r2SCAN+rVV10 shifted to the HSE06 gap gives KPu2Br5 (Immm) a n (E ∥ a, λ = 589 nm) of 0.98, a refractive index nb at 589 nm of 2.18 and a nc(589 nm) of 2.17.